First-principles data

Within r2SCAN meta-GGA, the (0001) surface of Co2PtNi3 (R-3m) (12.4 Å film) is found to have a density of states within about 0.2 eV of the Fermi level of 0.964 states/eV per atom, a spin polarisation near the Fermi level of -69.22 % and a largest spin moment on one atom of 2.063 μB. Within r2SCAN meta-GGA, PtNi3Cu2Al4 (P3m1) is found to have a density of states within about 0.2 eV of the Fermi level of 0.498 states/eV per atom.